Calculations on dimethylbis(methylcyclopentadienyl)hafnium adsorbed on a full inhibitor layer of butanethiol (bound by BuSH + OH* → C4H9S* + H2O; 3.3 per nm²), less one molecule per cell, on amorphous HfO2 with 6.7 OH per nm² (1.19 nm² cell, gas at 10 Pa) with transition-state theory on HSE06-D3(BJ)//r2SCAN+rVV10 (remark: not checked against measurements; one patch of a glass that a learned potential made; with estimated vibrations) yield a common logarithm of the fraction of sites occupied by the intact molecule at equilibrium at 250 °C, disregarding reactions of -5.8.
With B2GP-PLYP-D3(BJ)//ωB97X-D3(BJ), we obtain for the gas-phase dissociative electron attachment e⁻ + Mg(tBu)Cl → MgCl⁻ + tBu (remark: not checked against measurements) a thermochemical threshold at 0 K of 0.52 eV.
Calculations on a shorted capacitor of tetragonal (P4mm) BaTiO3 (001) between Ir(001) electrodes (16 cation planes thick, ending in TiO2 below and BaO above, fcc Ir strained to fit the film, abrupt single-domain model, polarized away from the top interface, planes counted from the interface that the polarization points away from) with r2SCAN+rVV10 (remark: not checked against measurements) yield a plane-resolved DOS at E = EF in cation plane no. 7 of 0.0013 per eV per cation, a plane-resolved DOS at E = EF in cation plane no. 8 of 0.11 per eV per cation, a plane-resolved DOS at E = EF in cation plane no. 9 of 0.0019 per eV per cation, a plane-resolved DOS at E = EF in cation plane no. 10 of 0.18 per eV per cation, a plane-resolved DOS at E = EF in cation plane no. 11 of 0.0028 per eV per cation and a plane-resolved DOS at E = EF in cation plane no. 12 of 0.27 per eV per cation.
Calculations on an O atom (bonded to 3 Zn; to 4 Zn without the defect; 1.61 Å from the defect) at an O vacancy holding one H (charge +1; as H on metal; the missing O was bonded to 4 Zn; nearest metals Zn at 2.1 Å, Zn at 2.3 Å, Zn at 2.4 Å, Zn at 2.6 Å and Zn at 3.3 Å) in non-crystalline In–Ga–Zn oxide with [In]:[Ga]:[Zn] = 1:1:4 with DFT-r2SCAN (remark: such values missed their lab check; a learned potential made the glass; includes a lasting rearrangement of the glass) yield a ¹⁷O quadrupole coupling C_Q (eQV_zz/h) of 4.43 MHz and a quadrupolar asymmetry parameter ηQ of 0.44.
With r2SCAN+rVV10, we obtain for single molybdenum adatom on suspended monolayer WSe2 (1H polytype) without defects (at its deepest site) (remark: a lower state that displaces an atom of the sheet isn't counted) an absolute out-of-plane displacement from the sheet mid-plane of 0.00 Å, a Bader effective charge of Mo, positive for electron loss of 0.85 e, a m_Hirshfeld(Mo) of 0.00 Bohr magnetons, a total spin magnetic moment of 0 Bohr magnetons, a minimum Mo–Se distance of 2.50 Å and a minimum Mo–W distance of 2.53 Å.
Calculations on H2 adsorbed on H/Co(0001) (θ = 1 ML, fcc hollows) (0.84 nm² cell) with optB88-vdW//r2SCAN+rVV10 (remark: not checked against measurements) yield an adsorption energy for molecular (undissociated) adsorption, negative if favorable of -0.06 eV.
Calculations on the reaction CHCHC* + O* → CCHC* + OH* on Rh(111) with optB88-vdW//rev-vdW-DF2 (remark: the same calculation in rev-vdW-DF2 missed its lab check) yield an activation energy relative to the separately adsorbed reactants of 1.58 eV.
Calculations on S substituting for Si at the Σ5 (310)[001] symmetric tilt grain boundary in fluorite CoSi2 (1.12 solute atoms per nm²) with DFT-r2SCAN (remark: a lower structure may exist) yield a shortest S–Co interatomic distance of 2.16 Å, a shortest S–Si interatomic distance of 2.30 Å, a Bader charge of the S solute of -1.23 e and a GB expansion along the plane normal, referenced to the clean GB of -0.01 Å.